ScPtNiZn [F222] / GGA-PBEsol / density of states within about 0.4 eV of the Fermi level 0.414 states/eV per atom
Ba4SbAs [Cmcm, orthorhombic] / r²SCAN+SOC / density of states within about 0.4 eV of the Fermi level 0.559 states/eV per atom / energy of mixing from Ba2As and Ba2Sb in the I4/mmm structure 13.50 meV/atom
Ta6C5 [C2/m], +1% biaxial strain in the (001) plane / GGA-PBEsol / density of states within about 0.4 eV of the Fermi level 0.317 states/eV per atom / energy relative to the unstrained cell 3.912 meV/atom / mean in-plane stress, positive in tension 5.191 GPa
GeTe2 [I4/mcm, tetragonal] / HSE06 (remark: doubtful) / density of states within about 0.4 eV of the Fermi level 0.168 states/eV per atom
BaY2O3 [C2/m, monoclinic] / r²SCAN / density of states within about 0.4 eV of the Fermi level 0.354 states/eV per atom / shear modulus (Hill average) 71.74 GPa / Young's modulus (Hill average) 172.4 GPa / highest zone-centre vibration of the computed cell 378.0 cm⁻¹ / Poisson's ratio (Hill average) 0.202 / longitudinal speed of sound in a polycrystal 5.514 km/s
ZrCoNiGa [Imm2] / r²SCAN / density of states within about 0.4 eV of the Fermi level 0.259 states/eV per atom / spin polarisation near the Fermi level 41.53 % / largest spin moment on one atom 1.510 μB
Ba3Eu3Ca2Mg4 [I4/mmm, tetragonal] / r²SCAN (remark: not the ground state) / density of states within about 0.4 eV of the Fermi level 1.765 states/eV per atom / spin polarisation near the Fermi level 43.84 % / highest zone-centre vibration of the computed cell 166.2 cm⁻¹ / largest spin moment on one atom 7.104 μB / energy of mixing from Ba3CaMg2 and Eu3CaMg2 in the P4/mmm structure 24.41 meV/atom
4Hb-TaS2 [P63/mmc, hexagonal], (0001)-plane biaxial strain: +1% / optB88-vdW / density of states within about 0.4 eV of the Fermi level 0.568 states/eV per atom / energy relative to the unstrained cell 2.776 meV/atom / mean in-plane stress, positive in tension 2.219 GPa
TaSi2C3 [P63mc] / HSE06 / density of states within about 0.4 eV of the Fermi level 0.223 states/eV per atom / shear modulus (Hill average) 118.7 GPa / Young's modulus (Hill average) 302.2 GPa / elastic constant C11 443.1 GPa / elastic constant C12 119.4 GPa / elastic constant C13 96.50 GPa
InGaB2As3Sb [Cm] / SCAN / density of states within about 0.4 eV of the Fermi level 0.063 states/eV per atom
MgCr2O5 [Cmcm, orthorhombic], same cell size and shape as MgV2O5 / GGA-PBEsol / density of states within about 0.4 eV of the Fermi level 0.357 states/eV per atom / spin polarisation near the Fermi level 93.36 % / largest spin moment on one atom 1.921 μB
D019 TiAl3 / AM05 / density of states within about 0.4 eV of the Fermi level 0.592 states/eV per atom
Mn8B3C [P422] / GGA-PBEsol / density of states within about 0.4 eV of the Fermi level 1.037 states/eV per atom / shear modulus (Hill average) 169.8 GPa / Young's modulus (Hill average) 439.3 GPa / elastic constant C11 576.4 GPa / elastic constant C12 249.9 GPa / elastic constant C13 262.7 GPa
MoNi4 [I4/m] / GGA-PBEsol / density of states within about 0.4 eV of the Fermi level 1.066 states/eV per atom / highest zone-centre vibration of the computed cell 277.8 cm⁻¹
TiTa3Si2 [Fmm2, orthorhombic] / r²SCAN / density of states within about 0.4 eV of the Fermi level 0.569 states/eV per atom / highest zone-centre vibration of the computed cell 447.4 cm⁻¹
CaMnAgGe2 [F222] / HSE06 / density of states within about 0.4 eV of the Fermi level 0.224 states/eV per atom / spin polarisation near the Fermi level 0.15 % / largest spin moment on one atom 4.350 μB / energy of mixing from CaAg2Ge2 and CaMn2Ge2 in the I4/mmm structure -28.62 meV/atom